Within r²SCAN, the (010) surface of VNiGe [P21/m] (4.0 Å film) is found to have a density of states within about 0.2 eV of the Fermi level of 0.746 states/eV per atom.

Within r²SCAN, the (001) surface of Sr2AlO4 [I4/mmm] (12.4 Å film) is found to have a surface energy of 0.67 J/m2.

a (010)-oriented Pt2YLa surface [#38] (slab thickness = 11.5 Å) was studied in HSE06, where its work function equals 3.17 eV.

Within r²SCAN, F substituting for C (next to 2 Ta and 4 Ti) in TaTi4C5 [I4/m] (1 in 15) is found to have a substitution energy of -2.66 eV.

Within mBEEF, Sc_{Mo}^0 in MoSc2CaO6 [#146] (40-atom host supercell) is found to have a net spin moment of the cell of 5 μB and a largest spin moment on one atom of 1.401 μB.

Br_{Se} (site 1 of 7) in a sheet of Ga6In2Se7S (sublattice concentration 1/14) was studied in HSE06 (remark: doubtful: this method may have relaxed the cell to another structure than the given one), where its theoretical widest gap near the Fermi level equals 1.862 eV.

The (001) surface of NaHF2 [Pnnm] (5.2 Å film) was studied in PBEsol, where its surface energy equals 0.31 J/m2.

Bi_{Ge} (site 1 of 8) in Ge8SSe6Te [#6] (sublattice concentration 1/16) was studied in r²SCAN+rVV10, where its lattice constant a equals 8.971 Å, its lattice constant b equals 3.838 Å, its lattice constant c equals 11.19 Å, its mean distance from the doped site to its 3 nearest neighbours equals 2.923 Å and its change in volume per atom equals 0.649 %.

a (001)-oriented SnTi4Te8 surface [#216] (slab thickness = 16.9 Å) was studied in PBEsol, where its density of states within about 0.2 eV of the Fermi level equals 0.573 states/eV per atom, its spin polarisation near the Fermi level equals 32.64 % and its largest spin moment on one atom equals 0.491 μB.

Within HSE06+D3(BJ), a neutral Ga vacancy (next to 1 Ga, 2 S and 1 Se) in In2Ga2SSe3 [Pm] (32-atom cell) (remark: doubtful: the moment doesn't fit the electron count, so bands are partly filled on this k-mesh) is found to have a theoretical widest gap near the Fermi level of 0.951 eV, a theoretical gap between filled and empty levels of 0.000 eV, a net spin moment of the cell of 0.750 μB and a largest spin moment on one atom of 0.151 μB.

Within r²SCAN, YSc3In2N6 [C2] is found to have a lattice constant a of 5.671 Å, a lattice constant b of 9.868 Å and a lattice constant c of 5.625 Å.

a (10-10)-oriented PbCa2Br6 surface [#162] (slab thickness = 6.3 Å) was studied in HSE06, where its ionization energy equals 6.90 eV.

Within PET-OMat-S+D3(BJ) (machine-learned potential), Ga4In2Te3SSe2 [#8] is found to have a volume of 28.6 Å³/atom.

P substituting for N in CaRuBN [P4/nmm] (1 in 8) was studied in PBEsol, where its density of states within about 0.4 eV of the Fermi level equals 0.370 states/eV per atom.

Within HISS, a (10-10)-oriented RuCrMo2N4 surface [#164] (slab thickness = 4.9 Å) is found to have a density of states within about 0.2 eV of the Fermi level of 0.177 states/eV per atom.

A neutral Ag vacancy (site 2 of 5) in Ag5Al7 [Pm] (24-atom cell) was studied in HISS, where its density of states within about 0.4 eV of the Fermi level equals 0.276 states/eV per atom.